Simulation summary

1. Hf2Rh5Ge in No. 55: r2SCAN distance between the nearest rhodium and germanium atoms 2.55 angstrom, distance between the nearest hafnium and rhodium atoms 2.70 angstrom
2. Y5Mg4Ru in P4/mmm: r2SCAN absorption cross section per unit volume of a small sphere in water from 400 to 700 nm 20 μm²/μm³, absorption cross section per unit volume of a small sphere in water from 700 to 1350 nm 7.3 μm²/μm³
3. Sr2LaUO6 in P21/c: r2SCAN+U electron effective mass in a direction tilted 16 degrees from the c axis 1.8 m_0, electron effective mass along the b axis 2.5 m_0, electron mass in a direction 16° away from the perpendicular to the b–c plane 2.8 m_0
4. LaCoNiH6 in No. 187: r2SCAN distance between the nearest cobalt and hydrogen atoms 1.64 angstrom, distance between the nearest nickel and hydrogen atoms 1.65 angstrom, distance between the nearest lanthanum and hydrogen atoms 2.52 angstrom
5. PmCrWO6 in P-31c: r2SCAN+U abs(ms) on Cr (SOC, no 4f moments) 2.43 μB, total spin magnetization (SOC included, 4f moments excluded) 3.00 μB per formula unit
6. Y2V2O7 in Fd-3m: r2SCAN+U E_VBM − E_VBM(opposite spin) 1.31 eV, opposite-spin conduction band edge above the CBM 1.01 eV
7. Y6AuZn5 in Cmmm: r2SCAN rigidity modulus 36.4 GPa, modulus of elasticity 93.0 GPa, Poisson's ratio ν 0.28, density ρ 6.45 g/cm³, K 69.7 GPa, AU 0.40
8. TiNiGa in P63/mmc: r2SCAN DOS(EF) 0.47 per eV per atom
9. NaLi2TlCl6 in R3: r2SCAN energy separation ΔE to the next valence band 0.00 eV
10. Sr8AsN4 in No. 216: r2SCAN+rVV10 Vzz at the As nucleus 0.00 ×10²¹ V/m², Vzz at the N nucleus -0.65 ×10²¹ V/m², η of the EFG at N 0.00, unsigned quadrupole coupling constant (QCC) of N 0.319 MHz, highest N NQR frequency 0.240 MHz
11. ZrSiSb in No. 129: r2SCAN electronic density of states N(EF) with SO coupling 0.34 per eV per atom
12. LiNiIrF6 in No. 102: r2SCAN+U mean net atomic charge of Li from Bader analysis 0.92 e, mean net atomic charge of Ni from Bader analysis 1.51 e, mean net atomic charge of Ir from Bader analysis 1.75 e, mean net atomic charge of F from Bader analysis -0.70 e
13. BaAuZnSn2 in No. 119: r2SCAN average volume per atom 26.3 Å3/atom
14. Y2ZrNiCu2Al3 in No. 38: r2SCAN elastic constant C44 52.4 GPa, elastic constant C55 63.4 GPa, elastic constant C66 80.3 GPa
15. TlH2F3 in C2/c: r2SCAN shifted to the HSE06 gap threshold energy for direct absorption of 1 per micrometer 5.93 eV, calculated optical absorption onset relative to Eg 0.08 eV, threshold energy for direct absorption of 10 per micrometer 6.20 eV, direct contribution to the absorption coefficient at 589 nm 0.00 per μm, limiting efficiency of a 0.5-micrometre-thick solar cell based on the direct absorption spectrum 0.0 %
16. Ca2ScRh7As3 in No. 119: r2SCAN distance between the nearest rhodium and arsenic atoms 2.32 angstrom, NN Rh–Rh separation 2.77 angstrom, distance between the nearest scandium and rhodium atoms 2.77 angstrom, distance between the nearest calcium and arsenic atoms 3.08 angstrom